Computed values

With rev-vdW-DF2//r2SCAN+rVV10, we obtain for H2O adsorbed on a full inhibitor layer of 3-hexyne (bound by hexyne + H* → C6H11*; 2.5 per nm²) on amorphous HfO2 surface bearing 6.7 OH groups per nm² (1.19 nm² cell) (remark: r2SCAN+rVV10 missed its lab check on layers' densities and losses; one patch of a glass that a learned potential made) a molecular adsorption energy (negative if bound) of -0.90 eV. With r2SCAN+rVV10, we obtain for H2 adsorbed on O-MoOF3*-bearing amorphous SiO2 surface with 4.1 OH per nm², made by O-H* + MoOF4 → O-MoOF3* + HF (1.45 nm² cell) (remark: not checked against measurements; one patch of a glass that a learned potential made; the slab has a lower form) a molecular adsorption energy (negative if bound) of -0.09 eV. Calculations on TiCl4 adsorbed on a full inhibitor layer of butanethiol (bound by BuSH → C4H9S* + ½ H2; 5.7 per nm²), less one molecule per cell, on Ru (0001), bare (1.57 nm² cell) with rev-vdW-DF2//r2SCAN+rVV10 (remark: not checked against measurements; it binds more strongly between the inhibitors; the adsorbed precursor is ionized, so this holds only at about one per cell) yield a molecular adsorption energy (negative if bound) of -0.84 eV. Calculations on ethanol adsorbed on amorphous TiO2 with 4.1 OH per nm² (1.46 nm² cell) with rev-vdW-DF2//r2SCAN+rVV10 (remark: not checked against measurements; one patch of a glass that a learned potential made) yield a molecular adsorption energy (negative if bound) of -1.07 eV. Calculations on MoCl5 adsorbed on a full inhibitor layer of hexanethiol (bound by HexSH + OH* → C6H13S* + H2O; 4.5 per nm²), less one molecule per cell, on amorphous Al2O3 surface bearing 7.2 OH groups per nm² (1.11 nm² cell) with rev-vdW-DF2//r2SCAN+rVV10 (remark: not checked against measurements; includes a rearrangement of the surface; one patch of a glass that a learned potential made; the slab has a lower form) yield a molecular adsorption energy (negative if bound) of -0.71 eV. With HSE06-D3(BJ)//r2SCAN+rVV10, we obtain for HfCl4 adsorbed on a full inhibitor layer of aniline (bound by aniline + OH* → C6H6N* + H2O; 2.3 per nm²), less one molecule per cell, on hydroxylated monoclinic ZrO2(-111), with 4.5 bridging OH per nm² (1.33 nm² cell) (remark: not checked against measurements; includes a rearrangement of the surface) a molecular adsorption energy (negative if bound) of -3.28 eV. Calculations on RuO4 adsorbed on a full inhibitor layer of butylphosphonic acid (bound by BuPO3H2 → PC4H10O3* + ½ H2; 5.4 per nm²), less one molecule per cell, on Cu (111), bare (1.48 nm² cell) with optB88-vdW//r2SCAN+rVV10 (remark: not checked against measurements; it binds more strongly between the inhibitors; the adsorbed precursor is ionized, so this holds only at about one per cell; the reference layer relaxed to a lower form) yield a molecular adsorption energy (negative if bound) of -0.79 eV. Calculations on tricarbonyl(1,3-cyclohexadiene)ruthenium adsorbed on Cu2O(100) with 5.6 bridging OH/nm² (model of native copper oxide) (1.43 nm² cell) with rev-vdW-DF2//r2SCAN+rVV10 (remark: not checked against measurements) yield a molecular adsorption energy (negative if bound) of -0.59 eV. Calculations on (cyclopentadienyl)tris(dimethylamido)hafnium adsorbed on a full inhibitor layer of trimethylamine (bound by NMe3 → C3H8N* + ½ H2; 3.4 per nm²), less one molecule per cell, on W (110), bare (1.48 nm² cell) with optB88-vdW//r2SCAN+rVV10 (remark: not checked against measurements) yield a molecular adsorption energy (negative if bound) of -1.22 eV. With RPBE//r2SCAN+rVV10, we obtain for H2O adsorbed on a full inhibitor layer of acetic acid (bound by AcOH → C2H3O2* + ½ H2; 5.6 per nm²) on bare TiN(100) (1.78 nm² cell) (remark: r2SCAN+rVV10 missed its lab check on layers' densities and losses) a molecular adsorption energy (negative if bound) of -0.11 eV. With HSE06-D3(BJ)//r2SCAN+rVV10, we obtain for (cyclopentadienyl)tris(dimethylamido)hafnium adsorbed on a full inhibitor layer of acetic acid (bound by AcOH + NH2* → C2H3O2* + NH3; 4.3 per nm²) on amorphous Si3N4 with 4.3 NH2 and 4.3 NH per 100 Å² of surface (1.16 nm² cell) (remark: not checked against measurements; one patch of a glass that a learned potential made; the slab has a lower form) a molecular adsorption energy (negative if bound) of -0.90 eV. Calculations on 3-hexyne adsorbed on amorphous WO3 with 4.1 OH per nm² (a model of tungsten's native oxide) (1.46 nm² cell) with HSE06-D3(BJ)//r2SCAN+rVV10 (remark: not checked against measurements; one patch of a glass that a learned potential made) yield a molecular adsorption energy (negative if bound) of -0.84 eV.